DFT results

HfTiO4 in Pmma, no. 51, Pmma ordered phase, 0% dissimilar pairs / PBEsol / mass per unit volume 4.347 g cm⁻³ / mean NN distance 1.884 angstrom / lattice parameter a 3.883 angstrom / b lattice parameter 6.219 angstrom / lattice parameter c 9.186 angstrom [experiment: HfTiO4 (Pbcn): density 7.21 g/cm³]
Sc3Ta3Al2N2 in Amm2, no. 38 / MACE-MPA-0 (machine-learned potential) / VRH shear modulus G 63.24 GPa / modulus of elasticity (Hill average) 159.8 GPa / Poisson's ratio (Voigt–Reuss–Hill average) 0.264 / speed of sound (longitudinal, polycrystalline) 4.972 km/s / vt (polycrystal) 2.815 km/s / elastic Debye temperature θD 371.4 K
Ir2CoNi5Si8 in Pm, +3% biaxial strain in the (001) plane / PET-OMat-S (machine-learned potential) / mean atomic volume 13.1 Å³ per atom
Zn4SnGeSi2N8 in P1, no. 1, ε_biax = -3% in the (001) plane / PBE / mean atomic volume 11.2 Å³ per atom
TaSe2 in Pa-3, no. 205 / PBE+D3(BJ) / mass per unit volume 8.888 g cm⁻³ / mean NN distance 2.596 angstrom / lattice parameter a 6.327 angstrom / shortest interatomic distance involving Ta 2.596 angstrom [experiment: TaSe2 (2H, P63/mmc): density 8.66 g/cm³]
rutile MgF2 / PBE / directional harmonic mean hole mass ⟨1/mh*⟩⁻¹ 3.101 m0
Ba3FeVO7 in I4mm, no. 107 / r2SCAN / computed k-mesh bandgap (can be wider than the actual bandgap, values under 0.1 eV given as 0) 0.00 eV
Si2CGe in P-4m2, no. 115 / PBE / average DOS within approximately ±0.2 eV of the Fermi level 0.207 states/eV per atom
Cd3Zn3S5Se in Pmm2, at 8 GPa / PBEsol / mean atomic volume 16.9 Å³ per atom
AlIn3NSb3 in R3m, +2.4% biaxial strain in the (0001) plane, other dimensions held / PBEsol / energy relative to the unstrained structure 11.42 meV atom⁻¹ / average of the two in-plane principal stresses (tension taken as positive) 2.655 GPa
Na2CuCl3 in P-3m1, no. 164, at a pressure of 3 GPa / PBEsol / computed bandgap 1.93 eV
Ga2PAs in P3m1, no. 156 / LDA / computed bandgap 1.01 eV [experiment: GaP0.5As0.5 (alloy, F-43m): band gap 2.05 eV]
CuBr-IV, ε_biax = +1.5% in the (001) plane / PBE+D3(BJ) (remark: doubtful: the cell may not be fully relaxed) / lowest zone-centre optic mode frequency (negative when imaginary) 52.96 cm^-1 / average electronic part of the relative permittivity 5.526 / isotropically averaged refractive index n(λ → ∞) 2.351 [experiment: unstrained CuBr (F-43m): electronic permittivity 4.4; unstrained CuBr (zincblende, F-43m): refractive index 2.16 (single crystal, at 535 nm, 298 K)]
PbSiCSe in R3m, at 2 GPa / HSE06@PBE / computed lowest direct band-gap energy E_dir 1.558 eV
Ba2SrZr2SnO9 in P3m1, no. 156, (0001) biaxial strain, ε∥ = +2%, ε⊥ = 0 / PBE / electron band mass 0.85 m0
TiCoPtAl in Pmmm, no. 47, (001) biaxial strain, ε∥ = -2.4%, ε⊥ = 0 / PBE / computed bandgap 0.00 eV